Relaxed structures from a DFT study of these cases:
- a C vacancy with 2 N in place of 2 Si beside it near the interface of SiO2 on the polar faces of 4H-SiC
- a C vacancy near the interface of SiO2 on the polar faces of 4H-SiC

They can include metastable forms and reference structures, such as a clean host or a free molecule. Learned potentials proposed many of the starting structures, and made any amorphous part.

A periodic cell (C90H8N2O63Si118, charge -3, net moment 1 μB), relaxed in r2SCAN:
281
Lattice="11.0972 0 0 -0.4268 11.089 0 -0.8096 0.6209 25.9901" pbc="T T T"
C 4.047 4.645 0.512
C 3.157 7.645 0.64
C 4.927 1.641 0.651
C 0.962 5.312 0.747
C 6.147 6.874 0.713
C 8.263 9.045 0.713
C 10.837 0.124 0.77
C 7.949 1.062 0.755
C 1.878 2.397 0.767
C 9.995 3.071 0.786
C 7.015 3.907 0.794
C 9.17 6.082 0.83
C 0.169 8.304 0.821
C 5.293 9.827 0.797
C 2.303 10.58 0.774
Si 2.749 5.867 1.196
Si 3.619 2.907 1.252
Si 5.718 5.142 1.324
Si 7.022 10.335 1.307
Si 1.438 0.684 1.405
Si 6.579 2.192 1.376
Si 0.59 3.58 1.405
Si 8.721 4.331 1.405
Si 7.839 7.339 1.376
Si 4.868 8.096 1.363
Si 1.88 8.836 1.365
Si 9.967 9.518 1.402
Si 4.024 11.056 1.382
Si 9.63 1.381 1.518
Si -0.238 6.599 1.459
C 2.74 5.856 3.138
C 3.602 2.907 3.176
C 5.714 5.124 3.216
C 4.864 8.085 3.24
C 1.892 8.816 3.247
C 7.018 10.317 3.215
C 1.454 0.674 3.278
C 9.581 1.398 3.35
C 6.577 2.16 3.251
C 0.597 3.618 3.273
C 8.719 4.363 3.276
C -0.238 6.584 3.305
C 7.859 7.329 3.256
C 9.983 9.537 3.282
C 4.023 11.047 3.255
Si 2.315 4.14 3.833
Si 4.435 6.353 3.847
Si 6.16 0.437 3.889
Si 3.168 1.183 3.879
Si 0.191 1.902 3.932
Si 8.28 2.635 3.92
Si 5.296 3.394 3.86
Si 10.43 4.852 3.913
Si 7.424 5.6 3.882
Si 1.484 7.08 3.873
Si 9.567 7.814 3.91
Si 6.573 8.586 3.865
Si 3.593 9.318 3.896
Si 0.608 10.036 3.906
Si 8.701 10.767 3.927
C 2.319 4.138 5.724
C 6.152 0.422 5.777
C 3.168 1.176 5.771
C 0.184 1.895 5.816
C 8.278 2.636 5.796
C 5.296 3.386 5.753
C 10.421 4.853 5.79
C 7.429 5.6 5.771
C 4.445 6.348 5.758
C 1.479 7.084 5.766
C 9.569 7.812 5.79
C 6.576 8.573 5.77
C 3.594 9.311 5.785
C 0.606 10.031 5.798
C 8.702 10.758 5.812
Si 1.477 0.669 6.434
Si 9.558 1.4 6.425
Si 6.553 2.139 6.422
Si 3.59 2.904 6.393
Si 0.627 3.632 6.396
Si 8.707 4.36 6.412
Si 5.72 5.103 6.397
Si 2.747 5.846 6.398
Si -0.229 6.581 6.394
Si 7.85 7.333 6.393
Si 4.87 8.078 6.413
Si 1.898 8.808 6.427
Si 9.994 9.536 6.428
Si 6.987 10.293 6.447
Si 4.024 11.047 6.437
C 3.566 2.926 8.243
C 1.486 0.662 8.327
C 9.556 1.395 8.302
C 6.543 2.129 8.282
C 0.63 3.631 8.267
C 8.712 4.357 8.296
C 5.732 5.096 8.286
C 2.749 5.851 8.287
C -0.222 6.585 8.267
C 7.852 7.343 8.266
C 4.877 8.08 8.314
C 1.902 8.81 8.324
C 9.993 9.54 8.31
C 4.021 11.053 8.311
C 6.978 10.307 8.36
Si 1.91 2.408 8.934
Si 10.036 3.109 8.881
Si 6.979 3.804 8.92
Si 4.019 4.604 8.928
Si 1.051 5.343 8.925
Si 9.151 6.118 8.855
Si 6.156 6.823 8.919
Si 3.179 7.562 8.948
Si 0.189 8.306 8.926
Si 8.266 9.069 8.934
Si -0.662 11.27 8.935
Si 7.828 0.972 8.99
Si 4.809 1.72 9.03
Si 5.244 9.826 9.001
Si 2.377 10.534 8.991
C 10.089 3.094 10.738
C 9.162 6.126 10.703
C 1.941 2.388 10.821
C 7.028 3.666 10.807
C 4.056 4.577 10.815
C 1.064 5.327 10.835
C 6.179 6.776 10.805
C 3.191 7.525 10.85
C 0.184 8.291 10.813
C 8.233 9.099 10.825
C -0.616 11.259 10.817
C 7.83 1.081 10.938
C 2.506 10.478 10.925
C 5.141 9.825 10.951
Si 8.76 4.335 11.129
Si 1.578 0.663 11.418
Si 3.748 2.758 11.404
Si 5.785 4.984 11.397
Si -0.245 6.547 11.416
Si 7.868 7.309 11.408
Si 1.913 8.766 11.445
Si 9.998 9.552 11.408
Si 9.626 1.432 11.477
N 6.92 2.239 11.529
Si 0.663 3.597 11.471
Si 2.786 5.782 11.47
Si 4.896 8.018 11.49
Si 6.923 10.371 11.475
N 3.94 10.619 11.603
C 8.779 4.351 12.851
C 6.691 2.191 13.092
C 4.02 10.902 13.15
C 1.488 0.655 13.267
C 5.835 5.069 13.266
C -0.265 6.522 13.323
C 7.911 7.267 13.306
C 1.88 8.762 13.315
C 10.017 9.549 13.278
C 0.587 3.609 13.421
C 2.799 5.833 13.379
C 4.934 8.017 13.431
C 7.032 10.272 13.351
C 9.621 1.448 13.455
C 3.582 2.911 13.491
Si 6.157 0.457 13.748
Si 3.21 1.113 13.841
Si 5.368 3.362 13.825
Si 7.651 5.428 13.81
Si 8.383 2.873 13.865
Si 10.228 4.779 13.878
Si 4.565 6.259 13.918
Si 1.444 7.042 13.918
Si 9.611 7.803 13.852
Si 0.627 10.023 13.878
Si 8.738 10.784 13.928
Si 0.268 1.864 13.997
Si 2.281 4.15 14.039
Si 6.669 8.521 13.974
Si 3.569 9.183 14.003
C 8.739 4.41 15.168
O 5.989 0.605 15.391
H 1.282 7.126 15.367
O 3.062 0.862 15.497
O 5.615 3.533 15.494
O 9.561 7.945 15.49
O 0.667 10.174 15.536
O 4.802 6.085 15.552
O 7.012 8.566 15.62
O 3.352 8.917 15.649
O 8.746 10.535 15.571
O 0.532 1.648 15.667
O 1.92 4.491 15.666
Si 8.517 9.02 16.118
Si 1.624 0.496 16.165
H 8.707 4.447 16.254
Si 5.218 4.787 16.432
Si 6.181 0.792 16.975
H 10.435 1.696 17.058
Si 2.435 5.077 17.072
O 2.522 6.69 17.121
Si 3.1 8.203 17.087
O 7.446 1.767 17.248
O 3.903 4.425 17.322
O 6.29 5.186 17.586
O 4.882 1.491 17.678
O 8.831 8.986 17.687
O 6.017 10.418 17.664
O 4.551 8.163 17.791
O 1.323 11.471 17.783
O 10.017 1.511 17.914
O 2.082 9.032 18.052
Si 8.597 2.122 18.325
O 1.558 4.578 18.348
O 8.715 3.744 18.5
Si 5.616 9.1 18.529
O 8.966 6.47 18.655
Si 8.435 7.991 18.887
O 6.825 8.106 18.945
Si 1.52 10.291 18.898
Si 4.562 2.211 19.096
Si 5.881 5.022 19.174
O 2.999 2.575 19.297
O 5.484 3.478 19.412
Si 8.696 5.065 19.438
H 4.828 5.936 19.607
O 0.102 10.035 19.634
O 8.155 1.417 19.724
Si 1.901 3.691 19.663
O 4.98 9.609 19.915
O 7.216 5.249 20.07
O 2.567 10.61 20.12
O 4.995 1.159 20.235
O 0.529 2.996 20.182
O 9.091 8.563 20.239
O 9.783 4.858 20.613
Si 4.115 10.757 20.621
Si -0.98 9.685 20.786
O 2.439 4.626 20.906
Si 8.657 1.147 21.234
Si -0.53 3.596 21.269
O 9.247 10.967 21.265
O 9.511 2.458 21.682
O 1.047 6.683 21.763
O -0.213 9.021 22.05
O 7.341 0.927 22.173
Si 1.642 5.23 22.194
O 4.542 10.659 22.179
O 0.384 4.208 22.48
Si 0.2 7.639 22.766
Si 5.617 11.527 23.055
O 9.963 6.814 23.213
O 2.511 5.481 23.529
O 5.185 1.566 23.794
O 1.156 7.931 24.039
O 8.838 4.477 24.093
O 4.135 3.712 24.233
O 9.729 2.043 24.317
O 5.052 6.019 24.307
O 3.928 8.219 24.282
O 6.658 8.268 24.288
O 2.363 10.141 24.338
O 8.695 10.392 24.332
O 6.159 10.67 24.293
O -0.014 11.27 24.34
O 2.61 1.606 24.371
Si 9.582 5.896 24.493
Si 3.671 5.178 24.638
Si 4.073 2.212 24.765
Si 5.304 7.533 24.847
Si 2.434 8.59 24.794
Si 7.305 9.689 24.857
Si 1.484 11.346 24.931
Si 9.616 11.644 24.909
Si 8.774 3.144 25.062
O 7.412 2.176 25.328
O -0.099 5.695 25.294
O 8.534 6.782 25.362
H 0.985 3.029 25.662
H 6.238 4.511 25.69
H -0.664 8.88 25.716
H 4.453 10.462 25.695

A periodic cell (C90H8N2O63Si118, charge -2), relaxed in r2SCAN:
281
Lattice="11.0972 0 0 -0.4268 11.089 0 -0.8096 0.6209 25.9901" pbc="T T T"
C 4.047 4.635 0.515
C 3.157 7.63 0.641
C 4.926 1.632 0.657
C 0.96 5.303 0.746
C 6.143 6.865 0.716
C 8.261 9.033 0.714
C 10.836 0.117 0.776
C 7.947 1.044 0.755
C 1.872 2.384 0.773
C 9.999 3.054 0.796
C 7.02 3.892 0.793
C 9.171 6.07 0.832
C 0.171 8.292 0.819
C 5.293 9.817 0.797
C 2.305 10.564 0.773
Si 2.742 5.856 1.193
Si 3.614 2.897 1.253
Si 5.725 5.131 1.316
Si 7.02 10.325 1.3
Si 1.446 0.665 1.403
Si 6.585 2.177 1.374
Si 0.591 3.58 1.406
Si 8.724 4.32 1.414
Si 7.84 7.325 1.374
Si 4.864 8.089 1.359
Si 1.883 8.822 1.368
Si 9.97 9.504 1.399
Si 4.023 11.044 1.385
Si 9.618 1.37 1.518
Si -0.236 6.588 1.459
C 2.74 5.85 3.138
C 3.607 2.901 3.173
C 5.717 5.114 3.208
C 4.866 8.076 3.238
C 1.896 8.811 3.249
C 7.022 10.318 3.212
C 1.454 0.671 3.275
C 9.588 1.394 3.349
C 6.581 2.154 3.253
C 0.601 3.611 3.276
C 8.722 4.358 3.281
C -0.231 6.576 3.307
C 7.864 7.324 3.251
C 9.988 9.526 3.274
C 4.024 11.039 3.256
Si 2.324 4.133 3.837
Si 6.156 0.434 3.896
Si 3.172 1.178 3.884
Si 8.281 2.636 3.926
Si 5.297 3.39 3.868
Si 10.43 4.848 3.921
Si 7.426 5.598 3.884
Si 4.44 6.342 3.853
Si 1.488 7.08 3.883
Si 9.571 7.809 3.916
Si 6.581 8.577 3.87
Si 3.596 9.314 3.902
Si 0.609 10.029 3.91
Si 8.715 10.756 3.928
Si 0.197 1.897 3.952
C 2.321 4.139 5.728
C 4.45 6.341 5.747
C 6.155 0.424 5.78
C 3.17 1.174 5.773
C 0.187 1.897 5.822
C 8.274 2.636 5.803
C 5.296 3.384 5.755
C 10.425 4.856 5.792
C 7.431 5.601 5.767
C 1.489 7.088 5.774
C 9.576 7.813 5.788
C 6.583 8.577 5.761
C 3.602 9.316 5.788
C 0.614 10.032 5.796
C 8.716 10.762 5.798
Si 1.476 0.665 6.448
Si 9.559 1.4 6.431
Si 6.551 2.141 6.431
Si 3.587 2.903 6.395
Si 0.626 3.635 6.404
Si 8.709 4.365 6.418
Si 5.725 5.104 6.404
Si 2.756 5.848 6.411
Si -0.222 6.587 6.404
Si 7.855 7.336 6.398
Si 4.876 8.069 6.409
Si 1.909 8.818 6.446
Si 10.003 9.538 6.432
Si 7.006 10.295 6.443
Si 4.027 11.042 6.457
C 3.559 2.914 8.241
C 1.476 0.661 8.329
C 9.548 1.402 8.296
C 6.522 2.131 8.308
C 0.625 3.639 8.267
C 8.712 4.36 8.293
C 5.734 5.091 8.281
C 2.756 5.848 8.295
C -0.212 6.594 8.271
C 7.857 7.344 8.261
C 4.883 8.06 8.274
C 1.919 8.828 8.339
C 10.007 9.542 8.303
C 7.013 10.311 8.316
C 4.042 11.047 8.344
Si 1.885 2.403 8.932
Si 10.034 3.114 8.883
Si 6.979 3.808 8.918
Si 4.024 4.593 8.943
Si 1.056 5.349 8.932
Si 9.158 6.126 8.857
Si 6.158 6.823 8.923
Si 0.209 8.321 8.936
Si 8.284 9.068 8.941
Si -0.68 11.273 8.943
Si 7.817 0.96 8.984
Si 3.199 7.569 8.952
Si 5.314 9.779 9.006
Si 2.387 10.565 9.035
Si 4.778 1.717 9.065
C 10.086 3.101 10.736
C 9.182 6.132 10.699
C 1.889 2.361 10.817
C 7.039 3.653 10.806
C 4.063 4.484 10.819
C 1.073 5.332 10.833
C 6.195 6.723 10.799
C 3.22 7.529 10.845
C 0.242 8.323 10.816
C 8.319 9.075 10.821
C 5.433 9.634 10.779
C -0.716 11.276 10.821
C 7.797 1.091 10.93
C 2.395 10.624 10.992
Si 8.769 4.347 11.131
Si 3.708 2.45 11.358
Si 5.777 4.975 11.387
Si 2.818 5.769 11.448
Si -0.221 6.569 11.412
Si 7.876 7.307 11.397
Si 4.943 8.055 11.447
Si 10.022 9.544 11.417
Si 6.95 10.305 11.433
Si 1.419 0.673 11.466
Si 9.57 1.45 11.482
N 6.87 2.243 11.511
Si 0.649 3.605 11.468
Si 1.969 8.822 11.46
N 3.846 0.372 11.81
C 8.777 4.357 12.849
C 6.682 2.199 13.085
C 1.417 0.675 13.32
C 5.831 5.066 13.254
C -0.267 6.534 13.314
C 7.905 7.272 13.299
C 1.873 8.779 13.323
C 10.01 9.556 13.288
C 7.011 10.277 13.324
C 3.908 11.016 13.257
C 3.619 2.859 13.401
C 0.585 3.613 13.426
C 2.807 5.831 13.354
C 4.928 8.04 13.414
C 9.581 1.461 13.451
Si 6.12 0.454 13.729
Si 5.361 3.374 13.828
Si 7.645 5.439 13.8
Si 3.128 1.143 13.943
Si 8.364 2.882 13.863
Si 10.223 4.794 13.874
Si 4.574 6.28 13.897
Si 1.447 7.046 13.897
Si 9.602 7.811 13.852
Si 0.606 10.038 13.912
Si 8.709 10.787 13.923
Si 0.206 1.873 14.031
Si 2.305 4.146 13.986
Si 6.657 8.532 13.962
Si 3.559 9.229 13.968
C 8.724 4.412 15.164
H 1.286 7.102 15.347
O 5.993 0.627 15.378
O 5.581 3.533 15.49
O 4.826 6.099 15.532
O 9.555 7.947 15.489
O 2.929 1.061 15.605
O 2.061 4.422 15.628
O 7.005 8.568 15.608
O 3.366 8.984 15.626
O 0.67 10.198 15.569
O 8.729 10.539 15.566
O 0.39 1.653 15.707
Si 8.507 9.022 16.116
Si 1.524 0.546 16.226
H 8.689 4.448 16.25
Si 5.244 4.812 16.427
Si 6.181 0.795 16.965
Si 2.478 5.093 17.039
Si 3.098 8.235 17.05
H 10.379 1.668 17.078
O 2.527 6.711 17.051
O 7.431 1.787 17.25
O 3.947 4.482 17.354
O 6.331 5.192 17.571
O 6.03 10.419 17.642
O 4.879 1.474 17.682
O 8.822 8.989 17.686
O 4.541 8.177 17.768
O 1.232 11.483 17.837
O 9.982 1.488 17.948
O 2.079 9.052 18.026
Si 8.572 2.126 18.34
O 1.568 4.597 18.294
O 8.717 3.746 18.509
Si 5.612 9.108 18.508
O 8.965 6.474 18.652
Si 8.421 7.991 18.882
O 6.81 8.103 18.931
Si 1.498 10.279 18.907
Si 4.563 2.219 19.087
Si 5.89 5.024 19.156
O 3.002 2.6 19.269
O 5.501 3.477 19.393
Si 8.694 5.073 19.438
Si 1.901 3.717 19.62
H 4.836 5.94 19.582
O 8.114 1.433 19.741
O 0.097 9.979 19.659
O 4.978 9.63 19.891
O 0.528 3.026 20.144
O 7.213 5.255 20.07
O 2.555 10.601 20.124
O 9.058 8.556 20.249
O 4.966 1.178 20.25
O 9.777 4.869 20.62
Si 4.105 10.764 20.608
Si 10.091 9.669 20.794
O 2.433 4.655 20.869
Si 8.654 1.153 21.233
Si -0.524 3.601 21.246
O 9.235 10.965 21.262
O 9.53 2.454 21.674
O 1.045 6.694 21.764
O -0.256 9.016 22.08
O 7.352 0.936 22.198
Si 1.644 5.236 22.168
O 4.545 10.655 22.17
O 0.396 4.206 22.463
Si 0.186 7.634 22.767
Si 5.619 11.517 23.046
O 9.96 6.789 23.217
O 2.518 5.478 23.511
O 5.192 1.549 23.811
O 8.822 4.462 24.113
O 1.14 7.919 24.05
O 4.129 3.7 24.243
O 9.741 2.035 24.321
O 5.058 6.001 24.319
O 3.924 8.195 24.284
O 6.663 8.249 24.299
O 2.368 10.124 24.346
O 8.698 10.38 24.347
O 6.154 10.653 24.289
O -0.013 11.253 24.347
O 2.612 1.592 24.382
Si 9.58 5.878 24.493
Si 3.667 5.17 24.623
Si 4.075 2.199 24.763
Si 5.304 7.519 24.844
Si 2.429 8.57 24.787
Si 7.301 9.678 24.853
Si 1.486 11.33 24.926
Si 9.618 11.634 24.906
Si 8.781 3.125 25.064
O 7.425 2.146 25.34
O -0.102 5.671 25.301
O 8.537 6.765 25.369
H 0.978 3.015 25.669
H 6.243 4.498 25.689
H -0.657 8.866 25.714
H 4.455 10.449 25.695

A periodic cell (C90H8N2O63Si118, charge -2), relaxed in r2SCAN:
281
Lattice="11.0972 0 0 -0.4268 11.089 0 -0.8096 0.6209 25.9901" pbc="T T T"
C 4.035 4.669 0.504
C 3.144 7.668 0.635
C 4.919 1.664 0.653
C 0.946 5.339 0.738
C 6.13 6.903 0.713
C 8.249 9.072 0.718
C 10.824 0.156 0.779
C 7.934 1.082 0.759
C 1.861 2.42 0.768
C 9.985 3.09 0.796
C 7.006 3.93 0.792
C 9.158 6.109 0.824
C 0.158 8.335 0.817
C 5.281 9.857 0.798
C 2.295 10.605 0.772
Si 3.604 2.931 1.244
Si 2.728 5.892 1.182
Si 5.71 5.169 1.31
Si 7.007 10.364 1.303
Si 1.434 0.703 1.403
Si 6.572 2.215 1.376
Si 0.579 3.615 1.4
Si 8.71 4.358 1.409
Si -0.25 6.628 1.448
Si 7.827 7.365 1.372
Si 4.851 8.129 1.354
Si 1.872 8.863 1.363
Si 9.957 9.545 1.403
Si 4.013 11.083 1.387
Si 9.606 1.407 1.522
C 2.725 5.889 3.127
C 3.596 2.939 3.168
C 5.7 5.157 3.203
C 7.848 7.367 3.248
C 4.852 8.123 3.234
C 1.883 8.853 3.247
C 7.006 10.358 3.219
C 1.441 0.711 3.278
C 6.568 2.193 3.255
C 0.59 3.645 3.27
C 8.709 4.397 3.275
C -0.247 6.617 3.294
C 9.971 9.567 3.28
C 4.011 11.082 3.261
C 9.572 1.429 3.354
Si 2.312 4.171 3.829
Si 4.422 6.392 3.841
Si 6.143 0.476 3.906
Si 3.159 1.22 3.883
Si 8.267 2.674 3.928
Si 5.285 3.431 3.865
Si 10.422 4.888 3.905
Si 7.414 5.64 3.873
Si 1.471 7.12 3.869
Si 9.556 7.848 3.913
Si 6.565 8.62 3.876
Si 3.582 9.358 3.903
Si 0.592 10.069 3.91
Si 8.694 10.794 3.942
Si 0.18 1.934 3.955
C 2.31 4.179 5.723
C 7.421 5.644 5.749
C 4.426 6.406 5.731
C 6.14 0.47 5.796
C 3.154 1.221 5.777
C 0.166 1.931 5.829
C 8.261 2.672 5.803
C 5.285 3.431 5.75
C 10.423 4.896 5.767
C 1.469 7.129 5.757
C 9.559 7.851 5.786
C 6.565 8.622 5.774
C 3.584 9.369 5.798
C 0.593 10.07 5.797
C 8.687 10.796 5.821
Si 1.459 0.702 6.444
Si 3.581 2.951 6.389
Si 0.612 3.673 6.397
Si 8.711 4.406 6.393
Si 5.703 5.168 6.368
Si 2.737 5.896 6.39
Si -0.239 6.622 6.394
Si 7.84 7.371 6.398
Si 4.859 8.127 6.42
Si 1.886 8.851 6.432
Si 9.98 9.571 6.439
Si 9.533 1.435 6.453
Si 6.542 2.19 6.451
Si 6.977 10.336 6.481
Si 4.012 11.099 6.461
C 3.556 2.97 8.243
C 8.735 4.402 8.236
C 5.698 5.183 8.212
C 1.465 0.691 8.329
C 9.522 1.424 8.326
C 6.518 2.209 8.334
C 0.616 3.668 8.26
C 2.733 5.9 8.271
C -0.226 6.624 8.259
C 7.844 7.377 8.261
C 4.864 8.14 8.309
C 1.895 8.852 8.319
C 9.982 9.57 8.312
C 6.968 10.354 8.388
C 4.013 11.128 8.369
Si 1.881 2.44 8.913
Si 10.016 3.142 8.883
Si 6.987 3.953 8.872
Si 4.023 4.674 8.888
Si 1.04 5.38 8.919
Si 9.148 6.145 8.862
Si 6.144 6.879 8.921
Si 3.174 7.604 8.946
Si 0.182 8.339 8.932
Si -0.691 11.299 8.948
Si 8.258 9.091 8.96
Si 5.245 9.874 9.034
Si 2.361 10.565 9.003
Si 7.783 1.026 9.084
Si 4.793 1.813 9.081
C 7.045 4.043 10.609
C 10.079 3.1 10.73
C 9.197 6.144 10.702
C 1.942 2.396 10.799
C 4.07 4.622 10.772
C 1.069 5.341 10.818
C 6.153 6.885 10.803
C 3.191 7.545 10.841
C 0.197 8.313 10.812
C 8.248 9.063 10.833
C -0.637 11.27 10.823
C 2.498 10.474 10.936
C 5.116 9.864 10.976
C 7.827 0.967 11.066
Si 8.713 4.356 11.106
Si 3.741 2.822 11.261
Si 1.542 0.664 11.418
Si 0.637 3.607 11.447
Si 5.827 5.08 11.351
Si 2.792 5.81 11.44
Si -0.238 6.564 11.406
Si 7.883 7.302 11.405
Si 9.991 9.548 11.421
Si 9.6 1.442 11.519
Si 4.888 8.064 11.506
Si 1.912 8.764 11.457
Si 6.94 10.327 11.553
N 3.916 10.661 11.616
N 6.64 1.366 11.983
C 8.8 4.302 12.832
C 5.864 5.048 13.24
C 4.02 10.849 13.166
C 1.516 0.637 13.258
C 3.702 2.819 13.292
C 2.829 5.801 13.341
C -0.246 6.5 13.307
C 7.935 7.227 13.308
C 1.899 8.726 13.323
C 10.045 9.527 13.288
C 6.768 2.091 13.372
C 0.628 3.585 13.398
C 4.95 7.992 13.443
C 7.082 10.179 13.397
C 9.657 1.418 13.482
Si 6.198 0.373 13.751
Si 3.246 1.069 13.825
Si 5.452 3.328 13.814
Si 10.245 4.759 13.85
Si 7.682 5.39 13.79
Si 8.424 2.838 13.893
Si 4.601 6.227 13.906
Si 1.458 7 13.904
Si 9.631 7.776 13.855
Si 0.654 9.997 13.879
Si 0.294 1.84 14
Si 2.346 4.106 13.952
Si 6.701 8.466 14.008
Si 3.587 9.144 14.03
Si 8.759 10.741 13.962
C 8.775 4.382 15.157
H 1.308 7.036 15.355
O 5.47 11.38 15.438
O 3.075 0.931 15.479
O 5.555 3.502 15.485
O 4.811 6.055 15.546
O 9.597 7.909 15.493
O 0.725 10.172 15.529
O 2.14 4.34 15.601
O 8.778 10.482 15.605
O 0.549 1.634 15.669
O 7.039 8.483 15.653
O 3.352 8.858 15.667
Si 8.538 8.963 16.14
Si 1.658 0.499 16.165
H 8.76 4.428 16.242
Si 5.246 4.768 16.437
Si 6.161 0.63 16.974
H 10.413 1.601 17.045
Si 2.491 4.995 17.042
O 2.504 6.612 17.092
Si 3.101 8.127 17.098
O 7.42 1.643 17.202
O 3.966 4.421 17.383
O 6.339 5.145 17.575
O 4.872 1.368 17.674
O 8.831 8.911 17.711
O 4.545 8.067 17.818
O 6.038 10.316 17.77
O 1.365 11.432 17.777
O 9.993 1.414 17.898
O 2.081 8.964 18.055
Si 8.564 2.031 18.279
O 1.569 4.451 18.268
O 8.702 3.656 18.44
O 8.978 6.384 18.628
Si 5.613 8.985 18.587
Si 8.443 7.898 18.896
Si 1.53 10.239 18.887
O 6.832 7.998 18.995
Si 4.603 2.116 19.082
Si 5.916 4.927 19.159
O 3.052 2.522 19.31
O 5.557 3.368 19.362
Si 8.712 4.97 19.39
Si 1.925 3.621 19.623
H 4.858 5.818 19.625
O 0.1 9.997 19.611
O 8.129 1.37 19.703
O 4.953 9.473 19.977
O 7.249 5.15 20.062
O 2.567 10.552 20.122
O 5.028 1.063 20.227
O 0.571 2.904 20.163
O 9.13 8.458 20.242
O 9.818 4.76 20.549
Si 4.115 10.675 20.627
O 2.422 4.61 20.849
Si -0.98 9.629 20.756
Si 8.648 1.091 21.2
Si -0.502 3.51 21.228
O 9.21 10.888 21.229
O 9.54 2.375 21.661
O 1.039 6.654 21.751
O -0.198 9.011 22.041
Si 1.633 5.193 22.148
O 7.342 0.896 22.168
O 4.529 10.623 22.199
O 0.391 4.157 22.445
Si 0.205 7.624 22.746
Si 5.607 11.515 23.037
O 9.961 6.81 23.204
O 2.507 5.444 23.493
O 5.181 1.566 23.78
O 1.159 7.913 24.03
O 8.799 4.499 24.113
O 9.718 2.074 24.324
O 4.171 3.729 24.255
O 5.038 6.046 24.307
O 3.92 8.248 24.283
O 6.655 8.287 24.3
O 2.334 10.154 24.339
O 6.148 10.693 24.308
O -0.025 11.308 24.346
O 2.613 1.629 24.379
O 8.692 10.415 24.351
Si 9.567 5.911 24.485
Si 3.663 5.191 24.612
Si 4.084 2.223 24.754
Si 5.293 7.56 24.84
Si 2.418 8.602 24.779
Si 7.296 9.714 24.858
Si 1.475 11.372 24.923
Si 9.604 11.675 24.907
Si 8.76 3.163 25.066
O 7.402 2.187 25.343
O -0.117 5.698 25.295
O 8.53 6.808 25.361
H 0.966 3.047 25.664
H 6.226 4.53 25.688
H -0.673 8.917 25.711
H 4.445 10.494 25.695
